When Ag2CaSiSSe3 (Cm) is calculated with DFT-PBEsol, the mean bond length between the Ca site and its 4 nearest neighbours is 2.885 angstrom.